Simulation summary

compound	symmetry	case	method	remark	result
Pb7SnRu	P-6	-	DFT-PBEsol	-	B_0 51 GPa
LiNbO3-type TaLiO3	-	Ga at the Li position (Ga_Li), 1 in every 8 substituted	TM	doubtful: it includes the strain energy of another functional's geometry	ΔE_sub 4.58 eV
In4Ga2Te3Se3	P3m1	neutral Se vacancy (site 1 of 3), 36-atom cell, from the pure elements	rVV10	-	formation energy 2.28 eV
AlBa2LiS4	P2_1/m	(100) surface plane, slab thickness = 13.7 Å	optB88-vdW	-	conduction band minimum below the vacuum level 3.48 eV
ZnPdRhFe	F-43m	(110) surface plane, slab thickness = 4.2 Å	DFT (r2SCAN)	-	average nearest-neighbour interatomic distance 2.512 Å; extent of the slab's atomic coordinates along the surface normal 2.419 Å; separation of the closest pair of atoms 2.460 Å
Tl2PdBr2Cl4	I4/mmm	-	hybrid DFT (HSE06)	-	calculated band gap 1.45 eV
KRuTeO6	P312	(11-20) surface, 7.8 Å film	hybrid DFT (HSE06)	not the ground state	highest spin moment of any atom 1.783 μ_B
BiSbAs2	Pm	-	optB86b-vdW	-	near-Fermi-level density of states (DOS, window half-width ≈ 0.4 eV) 0.165 states/eV per atom
VTiC	I-4m2	-	r2SCAN+rVV10	-	mean atomic volume 12.1 Å³/atom
Ga4IrCa	Pmma	-	DFT (r2SCAN)	-	ΔE_f -0.56 eV atom⁻¹
Sn4SbAs2	I-42m	(101) surface plane, slab thickness = 10.5 Å	DFT-PBEsol	-	E_surf 0.50 J m-2
Sn3Ge2Si2	P1	Al substituting for Si (next to 3 Ge and 1 Si), 1 in 8	GAM	-	ΔE_sub 0.86 eV
NiCoFe5Mn	Immm	neutral vacant Ni site (Va_Ni), pure-element reservoirs, 32-atom supercell	DFT (r2SCAN)	-	formation energy 2.10 eV
CuY3Mg3Si2	P-62m	neutral Cu-on-Y antisite (Cu_Y), 27-atom simulation cell	r2SCAN+SOC	-	near-Fermi-level density of states (DOS, window half-width ≈ 0.4 eV) 0.315 states/eV per atom
YPo	Fm-3m	(001) surface plane, slab thickness = 9.4 Å	DFT (r2SCAN)	-	near-Fermi-level density of states (DOS, window half-width ≈ 0.2 eV) 0.542 states/eV per atom
FePt9Cu2	P4/mmm	neutral Fe-on-Cu antisite, 48-atom cell, from the pure elements	DFT (r2SCAN)	not the ground state	formation energy -0.78 eV
TiHf3S2Se6	C2/m	sheet, 2 monolayers	optPBE-vdW	-	valence band maximum below the vacuum level 5.68 eV
Zn2PdBa	R3m	(11-20) surface plane, slab thickness = 4.4 Å	rev-vdW-DF2	-	near-Fermi-level density of states (DOS, window half-width ≈ 0.2 eV) 0.622 states/eV per atom
AlV15	Pm-3m	neutral vacant vanadium site (Va_V) (site 3 of 4), 32-atom simulation cell	DFT (r2SCAN)	-	mean radial displacement of the defect's first coordination shell (positive outward) -0.149 Å; largest atomic shift in the host crystal 0.150 Å
Ti2Zr2Se5Te3	P1	neutral vacant Zr site (Va_Zr) (next to 4 Se and 2 Te), 36-atom simulation cell	mBEEF	-	near-Fermi-level density of states (DOS, window half-width ≈ 0.4 eV) 0.297 states/eV per atom
Sn3PtRh2La3	P31m	-	hybrid DFT (HSE06)	-	near-Fermi-level density of states (DOS, window half-width ≈ 0.4 eV) 0.418 states/eV per atom
AlPt2	Pnma	(100) surface plane, slab thickness = 10.8 Å	DFT (LDA)	doubtful: it includes the strain energy of another functional's geometry	E_surf 2.24 J m-2
VZr4CN4	Cm	-	optB88-vdW	-	near-Fermi-level density of states (DOS, window half-width ≈ 0.4 eV) 0.403 states/eV per atom
Cu2Mg2Ca	C2/m	(010) surface plane, slab thickness = 8.1 Å	hybrid DFT (HSE06)	-	near-Fermi-level density of states (DOS, window half-width ≈ 0.2 eV) 0.431 states/eV per atom
PdRh5Y6	Cmmm	neutral vacant Rh site (Va_Rh) (site 2 of 3), 36-atom simulation cell	DFT (r2SCAN)	-	near-Fermi-level density of states (DOS, window half-width ≈ 0.4 eV) 0.488 states/eV per atom
Sn2In3NiY3	P-62m	-	SevenNet-0 (machine-learned potential)	-	B_0 57 GPa
perovskite NiGdO3	Pnma	(100) surface plane, slab thickness = 8.2 Å	PBEsol+DMFT	4f levels left out	calculated band gap 0.00 eV
Al2Pd2La	P4/nmm	-	DFT-PBEsol	-	near-Fermi-level density of states (DOS, window half-width ≈ 0.4 eV) 0.733 states/eV per atom
In3MgCo	Pm-3m	-	rVV10	doubtful: the cell and its end members may not have kept one structure	enthalpy of mixing ΔH_mix from the Pm-3m end members CoIn4 and CoMg4 1.357 meV/atom
RuY2F2	I4/mmm	-	PET-MAD-S 1.6 (machine-learned potential)	-	mean atomic volume 16.2 Å³/atom
Gd2SrO4	Fd-3m	neutral Gd-on-Sr antisite (Gd_Sr), 28-atom simulation cell	DFT (r2SCAN)	doubtful	cell spin magnetic moment 62.89 μ_B; highest spin moment of any atom 6.923 μ_B
WCrMn4	F-43m	Mo substituting for W, 1 in 4	DFT (r2SCAN)	-	ΔE_sub 0.06 eV